We ran DFT (PBE) on an isolated sheet of niobium(IV) selenide (-1.2% biaxial strain in its plane) and found that its vacuum work function is 5.49 eV.